Calculated properties

HSE06 run on LaTaO₄ (lanthanum tantalate) (No. 36), (100) biaxial strain, ε = -1.5% finished: lowest optical phonon at the zone centre (negative if imaginary) = 43.20 cm⁻¹
HSE06 run on monoclinic Nb₆C₅ finished: lowest optical phonon at the zone centre (negative if imaginary) = 170.6 cm⁻¹
GGA-PBEsol run on Mg2RuSn (P63/mmc) finished: lowest optical phonon at the zone centre (negative if imaginary) = 69.08 cm⁻¹
GGA-PBEsol run on Cu₂InAlS₂Se₂ (No. 5) finished: lowest optical phonon at the zone centre (negative if imaginary) = 60.57 cm⁻¹
MACE-MPA-0 (machine-learned potential) run on MgTaCu2 (P4/mmm), on the lattice of MgTaRu2 finished: lowest optical phonon at the zone centre (negative if imaginary) = 112.2 cm⁻¹
GGA-PBEsol run on SrGeSSe (No. 123) finished: lowest optical phonon at the zone centre (negative if imaginary) = -180.9 cm⁻¹
GGA-PBEsol run on AlB₂P₂As (No. 44) finished: lowest optical phonon at the zone centre (negative if imaginary) = 107.1 cm⁻¹
GGA-PBEsol run on MgMoO₄ (magnesium molybdate) (No. 14) finished: lowest optical phonon at the zone centre (negative if imaginary) = 13.97 cm⁻¹
GGA-PBEsol run on Al₃PAs₂ (No. 119), +1.6% biaxial strain parallel to (110), zero out-of-plane strain finished: lowest optical phonon at the zone centre (negative if imaginary) = 91.07 cm⁻¹
MACE-MPA-0 (machine-learned potential) run on Mg2LiInS4 (I-42m) finished: lowest optical phonon at the zone centre (negative if imaginary) = 104.2 cm⁻¹
r²SCAN run on PbSi₃CGe₃ (No. 25) finished: lowest optical phonon at the zone centre (negative if imaginary) = 80.78 cm⁻¹
vdW-DF3-opt2 run on Li₂BaCaBi₂ (No. 164) finished: lowest optical phonon at the zone centre (negative if imaginary) = 61.68 cm⁻¹